{"formula": "gamma-Li3PO4", "xc": "r²SCAN", "net magnetic moment [μB per atom]": 0.00}
{"formula": "Rb12GaGe4TaS18", "sg": "Cm", "xc": "r2SCAN+rVV10", "calculated band gap [eV]": 1.14}
{"formula": "SnSe", "sg": "I4/m", "xc": "vdW-DF3-opt2", "formation energy [eV per atom]": -0.30, "measured": "SnSe (Pnma): formation enthalpy = -86.4 kJ/mol"}
{"formula": "ScIn3S6", "sg": "I4_1md", "xc": "r2SCAN+rVV10", "volume [Å³ per atom]": 23.4}